1. amorphous In-Ga-Zn-O (In:Ga:Zn = 3:1:1), O atom (bonded to 2 In and 1 Ga; 1.94 Å from the defect) at interstitial H (charge -1; as a hydroxyl; nearest metals In at 2.7 Å, In at 2.7 Å, In at 2.9 Å, In at 3.0 Å and Ga at 3.0 Å): HSE06 on r2SCAN geometries (remark: such values missed their lab check; a learned potential made the glass; metals trap two of the electrons, and in HSE06 such forms are almost never as stable as charge +1; the sign means little, as η is near 1) C_Q(¹⁷O) -3.08 MHz
2. amorphous In-Ga-Zn-O (In:Ga:Zn = 4:1:1), O atom (bonded to 2 In and 1 Ga at 1.84 to 2.18 Å), pristine, quenched model 3: HSE06 on r2SCAN geometries (remark: such values missed their lab check; a learned potential made the glass) C_Q(¹⁷O) 6.52 MHz
3. InGaZnO4 (amorphous, low density, 5.24 g/cm³), O atom (bonded to 3 In; 2.21 Å from the defect) at an O vacancy (charge 0; the missing O was bonded to 3 In and 1 Zn; nearest metals In at 1.5 Å, In at 2.0 Å, Zn at 2.8 Å, In at 2.8 Å and In at 3.3 Å): HSE06 on r2SCAN geometries (remark: such values missed their lab check; a learned potential made the glass) C_Q(¹⁷O) -3.99 MHz
4. a-InZnO (In:Zn = 2:1), O atom (bonded to 4 In; 3.09 Å from the defect) at interstitial H (charge +1; as a hydroxyl; nearest metals Zn at 2.4 Å, Zn at 2.5 Å, In at 2.6 Å, In at 2.7 Å and In at 2.9 Å): r2SCAN (remark: such values missed their lab check; a learned potential made the glass) C_Q(¹⁷O) -2.55 MHz, EFG asymmetry parameter η 0.41
5. amorphous In-Ga-Zn oxide (In:Ga:Zn = 1:2:1), O atom (bonded to 1 In and 2 Ga at 1.83 to 2.29 Å), defect-free, quenched sample 3: HSE06 on r2SCAN geometries (remark: such values missed their lab check; a learned potential made the glass) C_Q(¹⁷O) 5.20 MHz
6. amorphous In-Zn oxide (In:Zn = 1:1), O atom (bonded to 4 In; 3.12 Å from the defect) at interstitial H (charge -1; as H on metal; nearest metals In at 1.8 Å, In at 2.0 Å, In at 2.9 Å, In at 2.9 Å and In at 3.0 Å): r2SCAN (remark: such values missed their lab check; a learned potential made the glass; usually not the lowest form at this charge) C_Q(¹⁷O) -2.50 MHz, EFG asymmetry parameter η 0.39
7. a-GaZnO (Ga:Zn = 2:1), O atom (bonded to 3 Ga at 1.83 to 2.03 Å), pristine, quenched model 1: HSE06 on r2SCAN geometries (remark: such values missed their lab check; a learned potential made the glass) C_Q(¹⁷O) 6.10 MHz
8. amorphous In-Ga-Zn-O (In:Ga:Zn = 2:1:1), O atom (neighbours Zn at 1.90 Å (which has 4 O), Zn at 2.01 Å (4 O), In at 2.17 Å (5 O), In at 2.25 Å (5 O); 2.56 Å from the defect) at an O vacancy holding two H (charge 0; as two H on metals; the missing O was bonded to 1 In, 1 Ga and 2 Zn; nearest metals In at 1.9 Å, Ga at 2.0 Å, Zn at 2.1 Å, Zn at 2.2 Å and Zn at 3.6 Å): r2SCAN (remark: such values missed their lab check; a learned potential made the glass) C_Q(¹⁷O) 3.51 MHz, EFG asymmetry parameter η 0.24
9. a-InGaO (In:Ga = 3:1), O atom (bonded to 3 In; to 4 In without the defect; 3.43 Å from the defect) at an O vacancy (charge 0; the missing O was bonded to 1 In and 2 Ga; nearest metals Ga at 1.5 Å, In at 1.9 Å, Ga at 2.4 Å, Ga at 2.7 Å and Ga at 3.5 Å): LAK on r2SCAN geometries (remark: such values missed their lab check; a learned potential made the glass) C_Q(¹⁷O) 2.77 MHz
10. amorphous In-Ga-Zn-O (In:Ga:Zn = 2:1:2), O atom (bonded to 1 In and 3 Zn; 3.88 Å from the defect) at interstitial H (charge -1; as a hydroxyl; nearest metals Ga at 2.4 Å, Zn at 2.4 Å, Zn at 2.6 Å, Zn at 2.7 Å and Zn at 2.9 Å): HSE06 on r2SCAN geometries (remark: such values missed their lab check; a learned potential made the glass; metals trap two of the electrons, and in HSE06 such forms are almost never as stable as charge +1; includes a lasting rearrangement of the glass) C_Q(¹⁷O) -2.64 MHz
11. amorphous Ga-Zn oxide (Ga:Zn = 1:1), O atom (bonded to 3 Ga at 1.84 to 1.89 Å), defect-free, quenched sample 2: HSE06 on r2SCAN geometries (remark: such values missed their lab check; a learned potential made the glass) C_Q(¹⁷O) 6.34 MHz
12. amorphous In-Ga-Zn-O (In:Ga:Zn = 2:1:3), O atom (bonded to 2 In and 2 Zn at 1.91 to 2.43 Å), pristine, quenched model 1: r2SCAN (remark: such values missed their lab check; a learned potential made the glass) C_Q(¹⁷O) -1.48 MHz, EFG asymmetry parameter η 0.88
13. amorphous In-Ga-Zn-O (In:Ga:Zn = 4:2:3), O atom (bonded to 1 In, 1 Ga and 1 Zn; 3.55 Å from the defect) at an O vacancy holding two H (charge +2; as one H on metal and a hydroxyl; the missing O was bonded to 1 In, 1 Ga and 2 Zn; nearest metals Ga at 1.8 Å, Zn at 2.1 Å, In at 2.5 Å, Zn at 2.9 Å and Zn at 3.5 Å): HSE06 on r2SCAN geometries (remark: such values missed their lab check; a learned potential made the glass; the sign means little, as η is near 1) C_Q(¹⁷O) 3.11 MHz
14. amorphous In-Ga-Zn-O (In:Ga:Zn = 1:1:2), O atom (bonded to 1 In and 3 Zn at 1.94 to 2.25 Å), pristine, quenched model 3: HSE06 on r2SCAN geometries (remark: such values missed their lab check; a learned potential made the glass) C_Q(¹⁷O) -1.59 MHz
15. amorphous In-Ga-Zn-O (In:Ga:Zn = 1:1:4), O atom (bonded to 1 In and 3 Zn at 1.97 to 2.10 Å), pristine, quenched model 3: LAK on r2SCAN geometries (remark: such values missed their lab check; a learned potential made the glass) C_Q(¹⁷O) -2.92 MHz
16. a-InGaO (In:Ga = 2:1), O atom (bonded to 2 In and 1 Ga; 2.69 Å from the defect) at interstitial H (charge -1; as H on metal; nearest metals Ga at 1.5 Å, Ga at 2.6 Å, Ga at 2.9 Å, In at 2.9 Å and In at 3.3 Å): r2SCAN (remark: such values missed their lab check; a learned potential made the glass; usually not the lowest form at this charge; includes a lasting rearrangement of the glass) C_Q(¹⁷O) 5.78 MHz, EFG asymmetry parameter η 0.43